Simulation summary

compound  case  functional  remark  result
In-Ga-Zn oxide (amorphous, 1:3:6 metal atomic ratio)  O atom (bonded to 1 In, 1 Ga and 1 Zn; 3.33 Å from the defect) at an O vacancy holding two H (charge +2; as one H on metal and a hydroxyl; the missing O was bonded to 3 In and 1 Zn; nearest metals In at 2.2 Å, In at 2.4 Å, Zn at 2.5 Å, In at 3.1 Å and In at 3.2 Å)  HSE06 on r2SCAN geometries  such values missed their lab check; a learned potential made the glass  ¹⁷O NMR quadrupolar coupling parameter C_Q 5.24 MHz
normal Al-O bond close to the amorphous Al2O3/SnO(001) interface  0.4 Å into the amorphous Al2O3 from interface 1, total charge 0, reaction: Al-O + H2 → Al-H + H-O  HISS  one path at one site in one model; an end point may not be fully relaxed; may include a change elsewhere in the stack; not checked against measurements  formation energy of the initial state from the neutral site and gas-phase H2 1.01 eV; transition-state energy, ETS, with the bare neutral site and H2 in the gas phase as the energy zero 1.40 eV